OH-terminated α-cristobalite SiO2(101) bearing 4.9 single Si–OH groups per square nanometer, V atom (in ClHO2V; bonded to 2 O and Cl, and to O of the surface) of the adsorbed product of the step O-VOCl2* + H2O → O-VOCl(OH)* + HCl (earlier: VOCl3 binds at O-H and loses Cl as HCl), coverage 0.61 per nm²; r²SCAN on r²SCAN+rVV10 geometries (remark: the product may have lower forms; less sure, as electrons probably drifted into a level that the hole pulls down); Bader charge of V (with the core hole, counting its charge) 1.85 e; adsorbate's gain of Bader electrons with the core hole (which overstates the charge transfer) 0.42
hexagonal ZrB2 in P6/mmm, interstitial vanadium diffusion; r²SCAN; Bader charge of V (at the transition state) 0.37 e; magnetic moment of V (at the transition state) 0.36 μB; relaxation volume (at the transition state) 21.4 Å³; shortest V-B distance (at the transition state) 1.86 Å; shortest V-Zr distance (at the transition state) 1.96 Å
tetragonal Nb4N3 in I4/mmm, interstitial vanadium diffusion; r²SCAN; Bader charge of V (at the transition state) 0.73 e; magnetic moment of V (at the transition state) 0 μB; relaxation volume (at the transition state) 22.6 Å³; shortest V-N distance (at the transition state) 1.87 Å; shortest V-Nb distance (at the transition state) 2.22 Å